Calculated properties

| crystal | space group | method | result |
|---|---|---|---|
| RuNb2O6 | R3 | DFT (r2SCAN) | volume 11.7 Å³ per atom |
| Y2PtO5 (yttrium platinum oxide) | P42/m | DFT (r2SCAN) | theoretical energy band gap 2.07 eV |